{"formula": "cubic In₂O₃", "case": "vanadium atom occupying an In lattice site, charge 0, spin 1, on the In site with 6 O at a mean 2.19 Å, about C2 symmetry, nucleus: In with 6 O at 2.12 to 2.25 Å, 3.82 Å from the atom with the most spin, mean of 2 alike", "xc": "DD-PBE0 on HSE06 geometries", "remark": "rough, as it's sensitive to the k-mesh; the isotropic part lacks core polarization", "A_iso(¹¹⁵In) [MHz]": 3.25, "¹¹⁵In dipolar hyperfine coupling T (A∥ = A_iso + 2T) [MHz]": 0.35}